Simulation summary

triclinic Mg2Cd2Zn4AsTe7 (space group P1), near configuration / DFT (r2SCAN) / closest separation of the As atom pair: 4.074 Å
orthorhombic V3PtRh4 (space group Amm2) / DFT (r2SCAN) / ρ_calc: 11.56 g cm⁻³ / mean distance to the closest neighbouring atom: 2.641 Å / cell length a: 4.321 Å / b lattice parameter: 5.441 Å / c-axis lattice parameter: 9.282 Å / average distance from Rh to its 12 nearest neighbors: 2.686 Å
tetragonal HfNbTi3C5 (space group I4mm) / DFT (PBEsol) / cell volume per atom: 11 Å^3/atom
Sr2AlGeBi (space group P21/m) / LAK (remark: doubtful: it includes the strain energy of another functional's geometry) / formation enthalpy: -0.5 eV/atom
monoclinic In3Ga4P5As2 (space group Cm), neutral P antisite on the In site (site 3 of 3), pure-element reservoirs, 42-atom supercell / hybrid DFT (HSE06) (remark: doubtful: it includes the strain energy of another functional's geometry) / E_form: 2.1 eV
trigonal AuAgIn (space group P3m1), Zn substitutional on In (site 4 of 4), 1/16 substitution / DFT (PBEsol) / ΔE_sub: 0.0 eV
tetragonal CsCaHCl2 (space group P4/mmm) / HISS / Hill-averaged shear modulus GH: 16.53 GPa / Young's modulus (Voigt–Reuss–Hill average): 41.12 GPa / elastic tensor component C11: 60.83 GPa / elastic tensor component C12: 10.45 GPa / elastic tensor component C13: 13.52 GPa / elastic tensor component C33: 45.57 GPa
monoclinic Ge2SSe (space group P21/c), sheet, 2L / rev-vdW-DF2 / electron affinity χ: 3.7 eV
tetragonal PtIn2 (space group I4/mcm), (1 0 1) slab, 6.4-Å-thick slab / DFT (r2SCAN) / work function φ: 4.4 eV
monoclinic K2SnBr4 (space group C2/m) / r2SCAN+SOC (remark: doubtful: it includes the strain energy of another functional's geometry) / formation enthalpy: -1.6 eV/atom
trigonal RbMgBiCl6 (space group P312), neutral native Cl interstitial, 27 atoms per supercell / DFT (PBEsol) / calculated largest energy gap near the Fermi level: 3.605 eV / calculated HOMO-LUMO energy gap ΔEHL: 0.000 eV
rhombohedral Zn4In4PO9 (space group R3m), intermediate pair configuration / DFT (r2SCAN) / cell length a: 7.066 Å / c-axis lattice parameter: 34.60 Å / closest separation of the P atom pair: 4.361 Å
triclinic LiLuSeS (space group P1) / PET-MAD-S 1.6 (machine-learned potential) / formation enthalpy: -2.0 eV/atom
Sr2Ir4InSb3 (space group C222), Sn substituting for Sb (4-fold site), 1 in 9 / hybrid DFT (HSE06) / average DOS within approximately ±0.4 eV of the Fermi level: 0.427 states/eV per atom
monoclinic V6Mo2Mn (space group C2/m), (0 1 0) slab, 8.5-Å-thick slab / DFT (r2SCAN) / average DOS within approximately ±0.2 eV of the Fermi level: 0.993 states/eV per atom
Co3Al3Si (space group R-3m), Ga substituting for Si, 1 in 4 / DFT-LDA (remark: doubtful) / total magnetization of the cell: 0.960 μ_B
orthorhombic MgSb2 (space group Cmce) / DFT (r2SCAN) (remark: doubtful) / average DOS within approximately ±0.4 eV of the Fermi level: 0.154 states/eV per atom
rhombohedral CdZn3Se2Te2 (space group R3m), (11-20) slab, 6.3-Å-thick slab / DFT (PBEsol) / calculated electronic band gap: 1.7 eV
monoclinic Zn6S2Se3Te (space group Cm), Br substitutional on Se (site 2 of 3), 1/9 substitution / DFT (r2SCAN) (remark: doubtful) / ΔE_sub: 1.9 eV
rhombohedral Zn3TlInSe6 (space group R3) / PET-OMat-S+D3(BJ) (machine-learned potential) / Hill-averaged shear modulus GH: 20.25 GPa / Young's modulus (Voigt–Reuss–Hill average): 52.15 GPa / elastic tensor component C11: 74.57 GPa / elastic tensor component C12: 33.15 GPa / elastic tensor component C13: 17.96 GPa / elastic tensor component C33: 81.07 GPa
TiSn4S5Se5, sheet / HSE03 / ionization potential (IP): 6.4 eV
monoclinic Rb2TlInO4 (space group P2/m), neutral vacancy on the Rb sublattice (site 2 of 2), 32 atoms per supercell / DFT (r2SCAN) / average nearest-neighbor outward relaxation at the defect site: 0.060 Å / maximum change in position of a host atom: 0.144 Å
orthorhombic ScTeSe (space group Cmcm), (0 1 0) slab, 21.7-Å-thick slab / hybrid DFT (HSE06) (remark: doubtful: it includes the strain energy of another functional's geometry) / surface energy γ: 0.6 J/m2
trigonal CrAlF6 (space group P-31c), In substitutional on Al, 1/6 substitution / DFT (r2SCAN) / cell length a: 4.775 Å / c-axis lattice parameter: 8.826 Å / mean dopant-site bond length (CN = 6): 2.048 Å / atomic volume change ΔΩ/Ω0: 3.261 %
tetragonal Pt3PdNi4 (space group P4mm), Cu substitutional on Ni (site 2 of 4), 25% Cu-doped / OFR2 / average DOS within approximately ±0.4 eV of the Fermi level: 1.139 states/eV per atom / spin polarisation of the electronic states near the Fermi level: -37.82 % / total magnetization of the cell: 3.432 μ_B / maximum spin magnetic moment on a single atom: 0.898 μ_B
HfTi2Te6, Bi substituting for Ti in a sheet, 1 in 8 / MS1 / calculated HOMO-LUMO energy gap ΔEHL: 0.000 eV
orthorhombic La4RuCu3 (space group Pmm2), Zn substitutional on Cu (next to 7 La and 2 Ru), 1/12 substitution / hybrid DFT (HSE06) / ΔE_sub: -0.3 eV
Bi2SbSe3 (space group P-3m1), neutral Bi vacancy (site 1 of 2), 36-atom cell, from the pure elements / DFT-LDA (remark: doubtful: it includes the strain energy of another functional's geometry) / E_form: 2.7 eV
trigonal Ti2W (space group P-3m1), Ta substitutional on Ti, 1/36 substitution / hybrid DFT (HSE06) (remark: doubtful: the cell isn't fully relaxed) / ΔE_sub: -0.3 eV
tetragonal Zr5RuFe4 (space group P4/mmm), (1 1 0) slab, 4.5-Å-thick slab / DFT (PBEsol) / work function φ: 3.8 eV
trigonal Pb3Hf2SnO9 (space group P3m1) / hybrid DFT (HSE06) / calculated largest energy gap near the Fermi level: 4.202 eV / calculated HOMO-LUMO energy gap ΔEHL: 4.202 eV
trigonal Ga3Se2S (space group P3m1), P substitutional on S (site 2 of 2), 1/6 substitution / rVV10 / ΔE_sub: 1.6 eV